Simulation summary

* Hf4Ag3AuCu16 (P-43m): r2SCAN density of states within about 0.4 eV of the Fermi energy 0.416 states/eV per atom, energy relative to the composition-weighted average of HfAuCu4 and HfAgCu4 in their F-43m forms -0.973 meV/atom